First-principles data

Compound & Case & Method & Remark & Result \\
\hline
hexagonal GeO2 & B_Ge center & DFT-r2SCAN & - & Bader charge of the B atom (defect charge +1) 2.45 e; Bader charge of the B atom (defect charge -1) 2.46 e \\
trigonal Te & B_i center & r2SCAN+rVV10 & this charge state isn't settled & Bader charge of the B atom (defect charge +3) -0.02 e \\